DFT results

Calculations on a surface O atom (bonded to 2 Al, and to Si of the adsorbate; accepting an H bond from O; 0.1 Å above the adsorbate-free surface's top heavy atom) beside the adsorbed product of the step O-H* + SiH2Cl2 → O-SiH2Cl* + HCl on hydroxylated α-Al₂O₃ (0001) facet with bridge-bonded OH at a surface concentration of 15.3/nm² (adsorption density 0.73 nm⁻²) with PBEsol ΔSCF on r2SCAN+rVV10 geometries (remark: its lab check passed, but had no case like this; the product may have lower forms) yield an O 1s BE (vs. E_vac of the adsorbate-free surface, one-point calibration to experiment) of 535.55 eV and an O 1s core-level shift with respect to the substrate line of 1.21 eV.
Calculations on a surface O atom (bonded to Si, and to W of the adsorbate; 0.3 Å below the adsorbate-free surface's top heavy atom) beside the adsorbed product of the step O-WCl4* + H2O → O-WCl3(OH)* + HCl (earlier: WCl5 binds at O-H and loses Cl as HCl) on α-cristobalite SiO2(101) with 4.9 single silanols per nm² (coverage 0.61 per nm²) with r2SCAN ΔSCF on r2SCAN+rVV10 geometries (remark: its lab check passed, but had no case like this; the product may have lower forms) yield an O 1s BE (vs. E_vac of the adsorbate-free surface, one-point calibration to experiment) of 537.65 eV, an O 1s core-level shift with respect to the substrate line of -0.32 eV, an O 1s core-level shift excluding final-state screening, relative to the same line of the substrate of 0.74 eV and a final-state (screening) contribution to the O 1s binding energy shift from the substrate line of -1.06 eV.